crystal, symmetry, case, functional, remark, result
the reaction CNH* → CN* + H* on Ru/Si-terminated CsCl-type RuSi(110), -, -, rev-vdW-DF2, -, "N–H distance in the transition state, breaking bond 1.53 angstrom; ν_imag of the transition state (magnitude, slab frozen) 917 cm-1; net atomic Bader charges summed over the adsorbate in the transition state -0.41 e; ZPE difference between transition state and initial state -0.17 eV"
CH₂CHCH₂* + O* → CH₂CHCH* + OH* step on the (0001) surface of Ru, -, -, r2SCAN+rVV10//rev-vdW-DF2, the same calculation in rev-vdW-DF2 missed its lab check, activation energy E_a (reference: reactants adsorbed separately) 1.53 eV
"methylated amorphous SiO2 (a model of SiOCH), with 2.8 Si-CH3 and 1.4 OH per nm²", -, "Mo(CO)6 adsorbed, 1.45 nm² cell", transition-state theory on r2SCAN+rVV10, not checked against measurements; one patch of a glass that a learned potential made; the slab may have a lower form, "Arrhenius activation energy of molecular desorption at 250 °C 0.49 eV; log10 A (s⁻¹), molecular desorption, 250 °C 16.9; log10 of the rate coefficient for molecular desorption in s⁻¹ at 150 °C 11.0; log10 of the rate coefficient for molecular desorption in s⁻¹ at 250 °C 12.1; log10 of the rate coefficient for molecular desorption in s⁻¹ at 350 °C 12.9"
abstraction reaction AlH(CH₃)₂ + CH₃ → AlH(CH₂)(CH₃) + CH₄ in the gas phase, -, -, ωB97X-D3(BJ), -, ΔS_rxn at 298 K and 1 bar -12.3 J/(mol K); change in zero-point energy on reaction 7.7 kJ mol⁻¹
"bare CoSi2(111), ending in a Si-Co-Si trilayer", -, "Cl atom (bonded to Zr; one of 2 alike) of intact adsorbed ZrCl4, coverage 0.91 per nm²", r2SCAN ΔSCF on r2SCAN+rVV10 geometries, "not checked against measurements; at best metastable, as a reacted form is lower", "Cl 2p3/2 XPS chemical shift referenced to Cl bonded to Zr in the free ZrCl₄ molecule after addition of the adsorbate-free surface's work function -2.64 eV; initial-state term of ΔE_B(Cl 2p3/2) relative to Cl attached to Zr in ZrCl₄ gas, after adding the work function Φ of the adsorbate-free surface -0.59 eV; final-state term of ΔBE(Cl 2p3/2) vs. Cl bonded to Zr in gas-phase ZrCl₄, after adding the work function Φ of the adsorbate-free surface -2.05 eV"
amorphous In-Ga-O with In:Ga = 1:1, -, "O atom (bonded to 3 In and 1 Ga; 2.86 Å from the defect) at an O vacancy (charge 0; the missing O was bonded to 1 In and 2 Ga; nearest metals Ga at 1.4 Å, Ga at 1.6 Å, In at 2.6 Å, In at 3.8 Å and In at 3.9 Å)", r2SCAN meta-GGA, not checked against measurements; a learned potential made the glass; with the core hole its sign may differ, initial-state ΔBE(O 1s) vs. the O mean in the defect-free film -0.11 eV; initial-state oxygen 1s core-electron binding energy minus that of the same atom without the defect -0.09 eV
melt-quenched amorphous InGaZnO₄ (quench rate 270 K/ps), -, "O atom (bonded to 2 Ga and 1 Zn; 3.56 Å from the defect) at an O vacancy (charge +2; the missing O was bonded to 1 Ga and 2 Zn; nearest metals Ga at 2.0 Å, Ga at 3.0 Å, Zn at 3.0 Å, Zn at 3.0 Å and Ga at 3.1 Å)", HSE06 on r2SCAN geometries, such values missed their lab check; a learned potential made the glass; includes a lasting rearrangement of the glass, ¹⁷O quadrupolar coupling constant C_Q 3.86 MHz
rutile germania, -, C replacing Ge, DD-RSH-CAM, the host's gap may be too wide, (+1/0) thermodynamic transition level above the valence band edge 1.94 eV; (+1/0) thermodynamic transition level below the conduction band edge 3.30 eV
adsorbate-free Rh(111), -, "surface Rh atom (bonded to 9 Rh, and to C of the adsorbate; 0.2 Å above the adsorbate-free surface's top heavy atom; one of 2 alike) beside intact adsorbed aniline, at a coverage of 1.01/nm²", RPBE ΔSCF on r2SCAN+rVV10 geometries, "its lab check passed, but had no case like this", "binding energy of the Rh 3d5/2 photoemission line (zero at the Fermi level, calibrated using one measured line) 306.84 eV; Rh 3d5/2 binding energy shift relative to the substrate peak -0.38 eV"
CHC on Mo(110) with 10.7 preadsorbed O atoms per nm², -, 1.12 nm² surface supercell, RPBE//rev-vdW-DF2, the same calculation in rev-vdW-DF2 missed its lab check on clean surfaces; the layer has a lower arrangement that the search missed, "formation energy (reference species: CH₄(g), H₂(g)) 2.86 eV; ΔE_ads relative to the clean surface (positive = weaker adsorption) 1.14 eV"
the aqueous cleavage of the Ge-H bond of GeH(GeH3)(OH)-H (a cluster model of germanium) by HF, -, "3 further explicit waters, etchant at 1 mol/L, direct path with no adduct", r2SCAN-D4/SMD//B3LYP-D4, this method missed its lab check, "Gibbs free energy of the reactant complex relative to the separated reactants at 25 °C 15.5 kJ mol⁻¹; Gibbs free energy of activation for Ge–F bond formation, Ge–H bond cleavage and 4 H transfers at 25 °C relative to the separated reactants 103.3 kJ mol⁻¹; Gibbs free energy of the product complex relative to the separated reactants at 25 °C -14.9 kJ mol⁻¹"
monoclinic hafnia, P2₁/c, "Bi replacing Hf, spin state with total moment 0 μB for defect charge +1 and 1 μB for defect charge 0", DD-r2SCAN, one charge is never the lowest (negative U), configuration coordinate displacement ΔQ for the +1/0 transition 1.62 amu^½ Å; largest single-atom relaxation between charge states +1 and 0 0.14 angstrom
"GaMe3 adsorbed on hydroxylated β-Ga2O3(010), with 5.8 terminal OH and 5.8 bridging OH per nm²", -, "coverage 0.73 per nm², intact", r2SCAN+rVV10, not checked against measurements, adsorption energy E_ads (negative = exothermic) -1.11 eV
surface reaction Ta(CH₃O)₃(NH₃)(a) → Ta(CH₃O)₃(NH₂)(a) + H(a) on the N termination of ε-TaN(101̄1), -, -, harmonic transition-state theory on rev-vdW-DF2, this method missed its lab check on barriers, "base-10 logarithm of the forward reaction rate constant in s⁻¹ at 200 °C 11.0; base-10 logarithm of the forward reaction rate constant in s⁻¹ at 300 °C 11.6; base-10 logarithm of the forward reaction rate constant in s⁻¹ at 400 °C 12.0; log10 of the reverse rate constant in s⁻¹ at 300 °C, per site at unit coverages -4.6"
amorphous oxide with a metal composition of In:Ga:Zn = 10:1:1, -, "O atom (bonded to 3 In; 2.62 Å from the defect) at an O vacancy holding one H (charge +1; as H on metal; the missing O was bonded to 4 In; nearest metals In at 2.1 Å, In at 2.2 Å, In at 2.3 Å, In at 2.6 Å and In at 3.5 Å)", r2SCAN meta-GGA, "not checked against measurements; a learned potential made the glass; without the cell's charged background, about 0.2 eV higher per unit of positive charge; with the core hole its sign may differ", initial-state ΔBE(O 1s) vs. the O mean in the defect-free film -0.31 eV; initial-state oxygen 1s core-electron binding energy minus that of the same atom without the defect -0.31 eV
H at the Σ5 (310)[001] symmetric tilt grain boundary in fcc Ir, -, "interstitial, 1.07 solute atoms per nm²", LAK + Landauer transport, the same calculation in r2SCAN missed its lab check on pure metals' clean boundaries; may not be converged, additional specific resistance due to the solute 0.008 fΩ m²; specific resistance 0.827 fΩ m²; average reflection probability R 62.5 %; area-normalized Landauer conductance 0.7551 ×10¹⁵ S/m²